Calculated properties

With ωB97M-V/SMD//B3LYP-D4, we obtain for the Si–O bond-breaking reaction in aqueous H3PO4 etching of As-doped oxide, modeled by the Si(OH)3-OAs(OH)2 cluster (explicit solvation by 3 further H2O, 1 mol dm⁻³ etchant, by an associative mechanism) (remark: this method missed its lab check) an electronic energy of the reactant complex relative to the separated reactants of -57.2 kJ/mol, an electronic energy of the first transition state relative to the separated reactants (Si-O forms) of -16.0 kJ/mol, an electronic energy of the first intermediate relative to the separated reactants (adduct) of -20.7 kJ/mol, an electronic energy of the second transition state relative to the separated reactants (H transfer) of -4.8 kJ/mol, an electronic energy of the second intermediate relative to the separated reactants (adduct) of -19.6 kJ/mol and an electronic energy of the third transition state relative to the separated reactants (Si-O breaks) of -11.9 kJ/mol.
With B2GP-PLYP-D3(BJ)//ωB97X-D3(BJ), we obtain for gaseous PtBr2 (name: platinum dibromide) (remark: not checked against measurements; a ground state's spin is unsure) an adiabatic ionization energy of 9.88 eV.
Calculations on MoF6 adsorbed on a full inhibitor layer of butylphosphonic acid (bound by BuPO3H2 + OH* → PC4H10O3* + H2O; 5.4 per nm²) on amorphous Al2O3 with 7.2 OH per 100 Å² of surface (supercell area 1.11 nm², p_gas = 10 Pa) with transition-state theory on optB88-vdW//r2SCAN+rVV10 (remark: not checked against measurements; one patch of a glass that a learned potential made; the reference layer relaxed to a lower form; the slab has a lower form; with estimated vibrations) yield a log10 of the equilibrium fractional coverage by the intact molecule, ignoring reactions (400 °C) of -8.6.
Calculations on the gas-phase ion-pair formation e⁻ + BH2(CF3) → BH(CF3)⁺ + H⁻ + e⁻ with CCSD(T)//ωB97X-D3(BJ) (remark: not checked against measurements) yield a thermochemical threshold energy at 0 K of 12.71 eV.
Calculations on a Ga atom (bonded to 4 O; 3.04 Å from the defect) at interstitial H (charge -1; as H on metal; nearest metals Ga at 1.6 Å, In at 2.3 Å, Zn at 2.7 Å, Ga at 3.0 Å and Ga at 3.0 Å) in reduced-density amorphous InGaZnO4 (ρ = 4.75 g cm⁻³) with HSE06 on r2SCAN geometries (remark: such values missed their lab check; a learned potential made the glass; usually not the lowest form at this charge; includes a lasting rearrangement of the glass) yield a quadrupole coupling C_Q of ⁷¹Ga of 10.2 MHz.
With HSE06-D3(BJ)//r2SCAN+rVV10 with a CCSD(T) cluster correction, we obtain for the etch step (*Si)SiF3 + HF(g) + NH3(g) → *SiH + NH3(g) + SiF4(g) (HF breaking the last Si-Si back bond, with NH3 as the proton's relay; once the site has reacted with 2 HF) on Si(111) covered by 1 ML H (one per top Si atom) (surface unit cell of 1.15 nm²) (remark: not checked against measurements) a co-adsorption energy of both molecules before reaction (negative if bound) of -0.79 eV, a reaction energy (from the separated reactants to the separated products) of -1.83 eV, a reaction energy (from the separated reactants to the adsorbed products, before desorption) of -2.22 eV and a desorption energy of both gaseous products of 0.40 eV.
With ωB97M-V/SMD//B3LYP-D4, we obtain for the breaking of the In-O bond in a cluster model of In2O3, In(OH)2(H2O)-OIn(OH)2(H2O), on reaction with H2PO4⁻ in the aqueous phase (3 additional explicit waters, etchant concentration 1 mol/L, via initial coordination of the entering group to the metal) (remark: this method missed its lab check; the metal has fewer neighbors than in many solids, so may react far more easily than its film; the metal may hold too few waters; ωB97M-V's barriers on metals are below measured ones; forms with a further bridge, which can be much lower, were left out) a Gibbs energy barrier at 25 °C (largest rise from the reactants or any minimum reached first) of 46.8 kJ/mol and a log10 of the Eyring rate per bond in s⁻¹ (25 °C, 1 mol/L of etchant) of 4.6.
With transition-state theory on RPBE//r2SCAN+rVV10, we obtain for the ligand transfer F* + AlCl(CH3)2 → Cl* + AlF(CH3)2, which hands Cl to a top Zn atom (originally bonded to 4 F and 1 O; already with 1 Cl in place of as many F) on fluorinated (10-10)-oriented wurtzite ZnO, fluorine areal density 11.9×10¹⁴ cm⁻² (surface unit cell of 1.34 nm²) (remark: r2SCAN+rVV10 missed its lab check on barriers; a higher saddle may lie on the way; a lower path may exist; the products lie above the transition state; the surface is metastable, as it has a lower form) a log10 of the rate constant of crossing the barrier in s⁻¹ (from the adsorbed state, 150 °C) of 10.4, a log10 of the rate constant of crossing the barrier in s⁻¹ (from the adsorbed state, 250 °C) of 10.8 and a log10 of the rate constant of crossing the barrier in s⁻¹ (from the adsorbed state, 350 °C) of 11.1.
Calculations on NH3/Ru(10-15) (1.35 nm² surface supercell) with r2SCAN+rVV10//rev-vdW-DF2 (remark: the program warned about an electronic state) yield a mean adsorption energy per adsorbate (negative if bound) (7.4 per nm²) of -0.89 eV.
Calculations on a free-standing 1.17 nm thick (001) film of MoSi2 [I4/mmm] (9 atomic layers, both faces Si-terminated and cut 1.29 Å above the next Mo layer, with 9.7 O atoms/nm² adsorbed in an ordered layer on the top face, 300 K, current along [110]) with PBEsol on rescaled r2SCAN geometries (remark: not checked against measurements; partly reconstructed from the ideal cut) yield a ballistic conductance per width of 3.46 G₀/nm, a ballistic conductance per cross-sectional area of 0.229 ×10¹⁵ S/m², a ratio to the bulk's ballistic conductance per area of 1.89, a ratio to the bulk's conductivity (at the same constant relaxation time) of 1.33 and a ratio to the clean film's ballistic conductance (along the same crystal direction) of 0.883.
Calculations on the reaction O-H* + Mo(NMe2)4 → O-Mo(NMe2)3* + HNMe2 (with further changes of bonds; Mo(NMe2)4 = tetrakis(dimethylamido)molybdenum) on amorphous Ta2O5 with 4.7 OH per 100 Å² of surface (supercell area 1.27 nm², p_gas = 10 Pa) with transition-state theory on HSE06-D3(BJ)//r2SCAN+rVV10 (remark: r2SCAN+rVV10 missed its lab check on sticking probabilities; a spin crossing wasn't calculated; its electronic state is in doubt; one patch of a glass that a learned potential made; other bonds change too; the path was followed in a higher electronic state; the slab has a lower form; with estimated vibrations) yield a log10 of the net rate per site in s⁻¹, ignoring competing reactions (150 °C) of 1.7, a log10 of the net rate per site in s⁻¹, ignoring competing reactions (250 °C) of 1.1, a log10 of the net rate per site in s⁻¹, ignoring competing reactions (350 °C) of 0.7 and a log10 of the net rate per site in s⁻¹, ignoring competing reactions (450 °C) of 0.4.
Calculations on a surface Hf atom (bonded to 6 O, and to F of the adsorbate; 1.8 Å below the adsorbate-free surface's top heavy atom) beside intact adsorbed XeF2 on hydroxylated monoclinic HfO2(-111), with 2.3 terminal OH and 2.3 bridging OH per nm² (coverage 0.76 per nm²) with PBEsol ΔSCF on r2SCAN+rVV10 geometries (remark: its lab check passed, but had no case like this; its calibration, in a metal, may not carry over; at best metastable, as a reacted form is lower; less sure for a transition metal in a compound) yield a core-level Hf 4f7/2 binding energy (from the vacuum level of the adsorbate-free surface, calibrated to one measured line) of 21.19 eV.
Calculations on the aqueous equilibrium [Zn(H2O)6]²⁺ + C2H2N3⁻ ⇌ [Zn(C2H2N3)(H2O)5]⁺ + H2O (ligand, in any protonation state: 1,2,3-triazole) with r2SCAN-D4/SMD//B3LYP-D4 with 12 explicit outer waters (remark: the same calculation in ωB97M-V/SMD missed its lab check; the method's mean absolute error on like measurements is 1.9 log units) yield a log10 of the binding constant at 25 °C of 5.1.
Calculations on the gas-phase reaction In(hfac)3 → In(hfac)2 + hfac (hfac: hexafluoroacetylacetonato) with ωB97M-V//PBE0-D3(BJ) (remark: not checked against measurements) yield a bond dissociation enthalpy at 298 K of 388.9 kJ/mol, a Gibbs energy of reaction at 298 K and 1 bar of 319 kJ/mol, a Gibbs energy of reaction at 500 K and 1 bar of 269 kJ/mol and a Gibbs energy of reaction at 700 K and 1 bar of 220 kJ/mol.
Calculations on aqueous-phase [Pb(NO3)2(H2O)2] (roughly pentagonal pyramidal, singlet, ligand bound by 4 O; ligand, in any protonation state: nitrate) with ωB97M-V/SMD//B3LYP-D4 with no outer waters (remark: a structure keeps a stray imaginary mode) yield a HOMO energy of -10.376 eV, a LUMO energy (may be a diffuse state) of 0.521 eV, a continuum solvation energy of -200.1 kJ/mol and a dipole moment of 19.52 D.
With RPBE-D3//r2SCAN+rVV10, we obtain for BuPO3H2 adsorbed on amorphous SiO2 with 4.1 Si-CH3 per nm² (adsorbed without dissociation, 0.69/nm²) (remark: not checked against measurements; one small patch, and a learned potential made the glass) an adsorption energy (negative if bound) of -0.93 eV.